Calculated properties

Te$_7$O$_{12}$F$_4$ [C2/c, no. 15] was studied in HSE06 hybrid DFT, where its theoretical minimum direct energy gap equals 4.41 eV and its theoretical fundamental gap including spin–orbit effects equals 4.25 eV.
Within HSE06 hybrid DFT, vacancy-ordered double perovskite Cs$_2$SnI$_6$ is found to have a theoretical minimum direct energy gap of 0.77 eV and a theoretical fundamental gap including spin–orbit effects of 0.63 eV.